When Ag_5 cluster on an h-BN monolayer (most favorable adsorption geometry found, cluster unreacted with the surface) is calculated with rev-vdW-DF2 (remark: the same calculation in r2SCAN+rVV10 missed its lab check; the program warned about an electronic state), the −E_form per atom of the adsorbed cluster, relative to isolated adatoms (positive = stable) is 1.23 eV, the E_(N−1) + E_1 − E_N (adsorbed clusters and isolated adatom) is 1.50 eV, the formation energy per atom with respect to bulk metal is 1.35 eV, the cohesive energy per atom of the adsorbed cluster, including its bonding to the surface, vs. free atoms (positive = bound) is 1.42 eV and the E_3 + E_2 − E_N (adsorbed clusters, N the total number of atoms) is 1.62 eV. When a shorted capacitor of polar (Pca21) HfO2 (001) between N-ended NbN(111) electrodes (8 cation planes thick, rock-salt NbN strained to fit the film, abrupt single-domain model, polarization counted from cubic fluorite) is calculated with TASK on r2SCAN+rVV10 geometries (remark: not checked against measurements; an electrode reconstructed), the through-thickness electric field in the film (positive along P, negative against it) is 6.7 MV/cm.